crystal	symmetry	system	method	remark	work function [eV]
Ta-W-Ru compound Ta$_{4}$WRu	P4/mmm, No. 123	(110) surface, 9.0 Å thick layer	r²SCAN+SOC	-	4.66
V4Ru4Ni5	I4/m	(101) surface, 10.4 Å film	GGA-PBEsol	-	4.39
Ti-Ru-Rh-In compound TiRuRhIn	F$\bar{4}$3m, No. 216	(110) surface, 6.6 Å thick layer	HSE	-	4.19
WSeTe	-	Ga-on-W substitution in a sheet, Ga doping level: 25%	r²SCAN+SOC	doubtful	5.29
PtSnV2Se8	C2/m	sheet, 1 layer	LDA	-	5.60
barium silver germanide (Ba$_{4}$AgGe)	C2/c, No. 15	(001) surface, 6.2 Å thick layer	GGA-PBEsol	-	2.35
Fe-Co-Pt-Ni compound Fe$_{6}$CoPt$_{2}$Ni	P4mm, No. 99	(110) surface, 3.8 Å thick layer	GGA-PBEsol	-	4.95
Pt2Pd3Zn2	-	(100) film, about 13 Å thick (on the ordered crystal's own axes)	r²SCAN	-	4.76
LiZrRhSn	F-43m	(110) surface, 6.8 Å film	r²SCAN	-	3.19
In$_{5}$P$_{3}$Sb$_{2}$ (100) surface	C2, No. 5	4.8 Å thick layer	r²SCAN+D3(BJ)	-	4.17
rhodium aluminum boride (Rh$_{6}$Al$_{2}$B)	Fm$\bar{3}$m, No. 225	(111) surface, 4.5 Å thick layer	r²SCAN+SOC	-	4.92
NiPS (110) surface	Pca2$_{1}$, No. 29	7.7 Å thick layer	r²SCAN	-	5.23
Hf-Pd-Cu compound HfPd$_{5}$Cu$_{2}$	I4/mmm, No. 139	(100) surface, 4.0 Å thick layer	r²SCAN	-	4.74
platinum tantalum sulfide (PtTa$_{2}$S$_{6}$)	C2/m, No. 12	two-dimensional (2D) nanosheet, N = 2 layers	r²SCAN+D3(BJ)	-	5.65
strontium copper oxide (SrCuO$_{4}$)	P$\bar{1}$, No. 2	(001) surface, 6.1 Å thick layer	LDA+U	-	4.94
palladium gallium telluride (Pd$_{8}$GaTe$_{2}$)	P$\bar{1}$, No. 2	(100) surface, 8.1 Å thick layer	HSE	doubtful: the cells may differ in a second way, such as a distortion that only some of them made, so their differences needn't come from the stated change	4.86
Ti2GaSi3	Amm2	(010) surface, 3.6 Å film	r²SCAN	-	4.65
Hf2ZrS4Se2	-	Sc substituting for Zr in a sheet, 1 in 4	GGA-PBEsol	doubtful	6.35
Sr-Ag compound Sr$_{2}$Ag	I4/mcm, No. 140	(101) surface, 10.5 Å thick layer	GGA-PBEsol	-	2.63
Mg-Pd-Ga-Al compound Mg$_{4}$Pd$_{2}$GaAl	P$\bar{6}$m2, No. 187	(11$\bar{2}$0) surface, 4.4 Å thick layer	GGA-PBEsol	-	3.87
Sc-Ti-Ir compound ScTiIr	Pnma, No. 62	(001) surface, 7.7 Å thick layer	r²SCAN+SOC	-	3.24
copper indium selenide (Cu$_{3}$InSe$_{4}$)	I$\bar{4}$2m, No. 121	(100) surface, 11.2 Å thick layer	GGA-PBEsol	-	5.01
Pd-Cu compound Pd$_{3}$Cu$_{7}$	C2/m, No. 12	(100) surface, 6.4 Å thick layer	GGA-PBEsol	doubtful	4.57
Sc-Pd-Ga compound ScPdGa	-	film, in (001) orientation,, t ≈ 8 Å, outermost Ga atoms replaced with In	GGA-PBEsol	-	4.43